Computed values

Crystal; Space group; Method; Remark; Mixing enthalpy (reference states: Ti and Nb, both in space group P6/mmm) [meV per atom]
TiNb2; P63/mmc; vdW-DF-cx; doubtful: the cell and its end members may not have kept one structure; 1.948
NbTi5; P6/mmm; r2SCAN; doubtful: the cell and its end members may not have kept one structure; 21.74